* BaNi2Fe2N4 (P-1): r²SCAN volume 13 Å³ per atom